DFT results

HSE predicts that As at an interstitial site in ordered Sc0.125Al0.875N (space group Cm, #8) (an ordered alloy) (remark: a lower state may be missing; this method missed its lab check) has an upper limit of the stable charge-state range of 5 e.
HSE predicts that a substitutional N impurity at the Se site in 2H-molybdenum diselenide (space group P6_3/mmc, #194) (remark: not checked against measurements) has an upper limit of the stable charge-state range of 0.00 e and a q_min (lowest stable charge state) of -1 e.